formula & space group & functional & volume [Å³/atom] \\
\hline
rhombohedral InGeI$_{3}$ & R$\bar{3}$ & r2SCAN+rVV10 & 39 \\
Ba2PdSn & P21/m & r2SCAN & 36 \\
CoZrSe & P4/nmm & r2SCAN+rVV10 & 18 \\
monoclinic Pd$_{5}$PtSnSi$_{2}$ & Pm & r2SCAN & 15 \\
Rh2Th2O7 & Fd-3m & r2SCAN+U & 13 \\
tetragonal Mo$_{2}$RuB$_{2}$ & P4/mbm & r2SCAN & 11 \\
Ni5CuB6 & Amm2, No. 38 & r2SCAN & 8 \\
tetragonal K$_{2}$SnTe$_{5}$ & I4/mcm & r2SCAN+rVV10 & 34 \\